Q: What does PBEsol give for Ag2 Pd3 Y3 (10-11) (P6_3/mcm) (4.4 Å thick film)?
A: The density of states within about 0.2 eV of the Fermi energy is 0.594 states/eV per atom.

Task: estimate the PBEsol result for the (100) surface of W3Mo (I4/mmm) (6.7 Å film) (remark: doubtful).
Answer: density of states within about 0.2 eV of the Fermi energy 0.856 states/eV per atom

Task: estimate the r2SCAN result for a (001) film of Au1 Sn4 (t ≈ 10 Å, outermost Sn atoms replaced with In).
Answer: density of states within about 0.2 eV of the Fermi energy 0.468 states/eV per atom

Q: What does N12 give for Ag1 Sr5 Zn4 (110) (P4/mmm) (5.4 Å thick film) (remark: doubtful)?
A: The density of states within about 0.2 eV of the Fermi energy is 0.812 states/eV per atom.

Q: What does r2SCAN give for Au1 Ba1 In2 Si1 (100) (I4mm) (9.2 Å thick film)?
A: The density of states within about 0.2 eV of the Fermi energy is 0.642 states/eV per atom.

Task: estimate the BLYP result for MoSi2-type Ti2Pd (I4/mmm).
Answer: density of states within about 0.2 eV of the Fermi energy 0.669 states/eV per atom and average electron speed at the Fermi level 3.979 10⁵ m/s

Task: estimate the HSE06 result for Al4 Cr2 Zr1 (101) (I4/mmm) (3.9 Å thick film).
Answer: density of states within about 0.2 eV of the Fermi energy 0.430 states/eV per atom

Task: estimate the r²SCAN+rVV10 result for Co1 Ge1 Sn1 (110) (F-43m) (18.7 Å thick film) (remark: doubtful: the k-mesh, or the interpolation on it, may be too coarse).
Answer: density of states within about 0.2 eV of the Fermi energy 0.576 states/eV per atom

Q: What does r2SCAN give for Cl1 H1 Y1 Zr1 (11-20) (R3m) (3.5 Å thick film)?
A: The density of states within about 0.2 eV of the Fermi energy is 0.874 states/eV per atom.

Task: estimate the HISS result for the (100) surface of PtNi3Al4 (I4/mmm) (4.1 Å film).
Answer: density of states within about 0.2 eV of the Fermi energy 0.404 states/eV per atom

Q: What does BLYP give for Pt2 Ta1 (001) (Immm) (12.7 Å thick film)?
A: The density of states within about 0.2 eV of the Fermi energy is 0.847 states/eV per atom.

Q: What does vdW-DF2 give for Co5 Mo1 (P-62m)?
A: The density of states within about 0.2 eV of the Fermi energy is 1.183 states/eV per atom, the spin polarisation near the Fermi level is -19.48 % and the largest atomic spin magnetic moment is 0.860 Bohr magnetons.